Computed values

LDA run on Zr6SeS3 [Amm2] (remark: doubtful: it includes the strain energy of another functional's geometry) finished: E_form = -1.36 eV/atom
HSE06 run on MgP2O6 [C2/m], at the lattice parameters of MgAs2O6 finished: calculated direct band gap = 6.441 eV
N12 run on Sr-Ag-Al compound Sr2Ag3Al [Cm] finished: atomic volume = 24.8 Å^3/atom
PET-OMAD-S (machine-learned potential) run on Mg-Zn-Cd-Al compound Mg4ZnCd3Al4 [P-43m] finished: polycrystalline longitudinal elastic wave velocity vl = 4.412 km/s, polycrystalline transverse sound velocity = 2.181 km/s, Debye temperature ΘD from the average sound velocity = 262.5 K
r2SCAN run on Cr-Cu-Pd compound CrCu2Pd [P4/mmm], at the lattice parameters of CrPt2Pd finished: mean NN distance = 2.751 Å, average nearest-neighbor distance at the 12-coordinate Cu site = 2.752 Å
PBEsol run on Er2SbO2 [I4/mmm] finished: E_form = -2.58 eV/atom
HSE06 run on RbLi2BiBrCl5 [P1] (remark: doubtful: it includes the strain energy of another functional's geometry) finished: enthalpy of mixing ΔH_mix from the R-3 end members RbLi2BiCl6 and RbLi2BiBr6 = -0.324 meV per atom
r²SCAN+D3(BJ) run on calcium indium oxide CaIn2O4 [P2_1/m] finished: harmonic mean of the directional hole effective masses = 1.854 m_0
SCAN+rVV10 run on indium thallium sulfide InTlS2 [I4/mcm] (remark: doubtful: it includes the strain energy of another functional's geometry) finished: E_form = -0.24 eV/atom
HSE06 run on lanthanum titanium indium carbide LaTi2InC [P4/mmm], at the lattice parameters of LaTi2AlC (remark: doubtful: the cells may be in different spin or electronic states, so their differences needn't come from the stated change) finished: electronic DOS in a window of about ±0.2 eV centered on the Fermi energy = 0.455 states/eV per atom
HSEsol run on Mg-Ta-Pd compound Mg3TaPd4 [P4/mmm], at the lattice parameters of Mg3HfPd4 finished: electronic DOS in a window of about ±0.2 eV centered on the Fermi energy = 0.520 states/eV per atom
LDA run on titanium arsenide TiAs [P-6m2], -3% (0001) biaxial strain finished: lowest ω_opt(Γ) (< 0 if imaginary) = 250.7 cm^-1